SbS<sub>2</sub> in C2/m, V<sub>S</sub>, site 4i at 0.42 0 0.45, in the growth that favours it most; r2SCAN+rVV10 with HSE06 band edges; formation energy with Fermi level in mid gap 0.39 eV